Crystal  Symmetry  Case  Functional  Result  measured
ordered Sn0.25Ge0.5Si0.25  I-42d  -  strained cells' levels (r²SCAN, without spin-orbit coupling)  CBM deformation potential E_def 3.8 eV  -
MgTi4N5  Immm  -  anisotropic Eliashberg theory in PBEsol  superconducting transition temperature from anisotropic Eliashberg theory 6.2 K  -
Ba3Tm4O9  R32  -  DFT-r2SCAN  rigidity modulus 58 GPa; Young's modulus 150 GPa  -
ZrSiO3  R-3  -  strained cells' levels (r²SCAN, without spin-orbit coupling)  hole deformation potential 1.8 eV  -
Sr2Zn3Ge  Cm  wavelength: 1000, thickness: 10  DFT-r2SCAN  CIE b* 0.0; C* 2; flat-surface solar absorptance 46 %; light transmittance τv of a layer of thickness 10 nm under daylight illumination 22 %; width of the hyperbolic energy window 0.00 eV; absolute reflectance anisotropy between polarizations at 1000 nm 13 points  -
Li12Mg6Ga  R-3  -  DFT-r2SCAN  TD-DFT optical penetration depth δp at λ = 30.4 nm 565.2 nm; TD-DFT optical penetration depth δp at λ = 58.4 nm 293.7 nm; TDDFT reflectance at 30.4 nm 0.00 %; TDDFT reflectance at 58.4 nm 0.30 %; ratio of the absorption depth at 30.4 nm to that at 58.4 nm 1.92  -
Cu2Te (copper(I) telluride)  C2/m  -  r²SCAN+rVV10  ΔEf -0.05 eV/atom  Cu2Te (hexagonal, P6/mmm): formation enthalpy -41.8 kJ/mol, or -0.144 eV/atom (298 K)
Cu2InBSe4  I-4  -  r²SCANh  volume 20.5 Å³ per atom  -